DFT results

Task: estimate the r2SCAN+rVV10 result for Cl-covered In0.5Ga0.5As(110) at a coverage of 11.0 Cl atoms/nm², starting from the clean surface (1.46 nm² cell) (remark: a rebuilt layer, which a real surface needn't reach; the alloy is an ordered stand-in; this method missed its lab check on level shifts).
Answer: highest occupied level of the slab's upper half (relative to vacuum) -7.19 eV and lowest unoccupied level of the slab's upper half (relative to vacuum) -5.85 eV

Task: estimate the r2SCAN+rVV10 result for Cl-exchanged Ge(110):H (one H per top Ge atom) with 6.6 H per nm² converted to Cl (1.36 nm² cell) (remark: this method missed its lab check on level shifts).
Answer: highest occupied level of the slab's upper half (relative to vacuum) -5.98 eV and lowest unoccupied level of the slab's upper half (relative to vacuum) -4.94 eV

Q: What does HSE06//r2SCAN+rVV10 give for initially bare α-Al2O3(1-102), after replacing 12.3 O per nm² by S (1.22 nm² cell) (remark: a rebuilt layer, which a real surface needn't reach)?
A: The highest occupied level of the slab's upper half (relative to vacuum) is -7.03 eV and the lowest unoccupied level of the slab's upper half (relative to vacuum) is -3.15 eV.

Q: What does r2SCAN+rVV10 give for Si(111) bearing one H per top Si atom, following adsorption of 1.7 HCl per nm² (1.15 nm² cell) (remark: a rebuilt layer, which a real surface needn't reach; this method missed its lab check on level shifts)?
A: The highest occupied level of the slab's upper half (relative to vacuum) is -5.23 eV and the lowest unoccupied level of the slab's upper half (relative to vacuum) is -3.86 eV.

Q: What does HSE06//r2SCAN+rVV10 give for AlN(0001) with 2.0 × 10¹⁴ HF/cm² adsorbed on an initial termination of 75% Al–NH2 and 25% Al–NH3 (1.00 nm² cell) (remark: the polar slab has an unscreened field)?
A: The highest occupied level of the slab's upper half (relative to vacuum) is -5.44 eV and the lowest unoccupied level of the slab's upper half (relative to vacuum) is -0.78 eV.

Q: What does r2SCAN+rVV10 give for the fluorinated anatase TiO2 (101) surface bearing 5.2 terminal F/nm² and 5.2 bridging F/nm², after 3.4 O/nm² were each substituted by 2 F (1.16 nm² cell) (remark: a rebuilt layer, which a real surface needn't reach)?
A: The highest occupied level of the slab's upper half (relative to vacuum) is -9.74 eV and the lowest unoccupied level of the slab's upper half (relative to vacuum) is -6.89 eV.

Task: estimate the r2SCAN+rVV10 result for α-cristobalite SiO2(101) in reconstructed form, with surface NH2, after adsorption of 0.6 HCl per nm² (1.63 nm² cell) (remark: the surface is metastable, as it has a lower form).
Answer: highest occupied level of the slab's upper half (relative to vacuum) -6.06 eV and lowest unoccupied level of the slab's upper half (relative to vacuum) -1.20 eV

Task: estimate the r2SCAN+rVV10 result for the reconstructed clean β-Si3N4(0001) surface after adsorption of 2.7 HF molecules per nm² (1.50 nm² cell) (remark: a rebuilt layer, which a real surface needn't reach).
Answer: highest occupied level of the slab's upper half (relative to vacuum) -6.06 eV and lowest unoccupied level of the slab's upper half (relative to vacuum) -1.95 eV